{"formula": "TaP", "sg": "P-6m2, no. 187", "xc": "PBE", "density of states within about 0.2 eV of the Fermi level [states/eV per atom]": 0.146}
{"formula": "AuPdSn2", "case": "(11-20) slab, ~8 Å thick, outermost Sn replaced by Pb", "xc": "r2SCAN", "density of states within about 0.2 eV of the Fermi level [states/eV per atom]": 0.571}
{"formula": "VS2", "sg": "P42/mnm, no. 136", "xc": "PBEsol", "density of states within about 0.2 eV of the Fermi level [states/eV per atom]": 0.771}
{"formula": "ordered Ga0.5Al0.5Sb(0 1 0)", "sg": "Cm, no. 8", "case": "slab thickness = 8.4 Å", "xc": "LDA", "density of states within about 0.2 eV of the Fermi level [states/eV per atom]": 0.443}
{"formula": "Pb2Si(0 1 0)", "sg": "Imm2, no. 44", "case": "slab thickness = 6.9 Å", "xc": "MS2", "remark": "doubtful: the cells may differ in a second way, such as a distortion that only some of them made, so their differences needn't come from the stated change", "density of states within about 0.2 eV of the Fermi level [states/eV per atom]": 0.354}
{"formula": "HfVGe(0 0 1)", "sg": "I4/mmm, no. 139", "case": "slab thickness = 7.2 Å", "xc": "PBE", "density of states within about 0.2 eV of the Fermi level [states/eV per atom]": 0.750}
{"formula": "Fe3CoB2(1 1 0)", "sg": "Fmm2, no. 42", "case": "slab thickness = 3.6 Å", "xc": "PBE", "density of states within about 0.2 eV of the Fermi level [states/eV per atom]": 0.877, "spin polarisation near the Fermi level [%]": -48.52, "largest spin moment on one atom [μB]": 2.486}
{"formula": "MnFe2Ni3(0 0 1)", "sg": "P2/m, no. 10", "case": "slab thickness = 18.2 Å", "xc": "LDA", "density of states within about 0.2 eV of the Fermi level [states/eV per atom]": 1.164, "spin polarisation near the Fermi level [%]": 3.83, "largest spin moment on one atom [μB]": 2.797}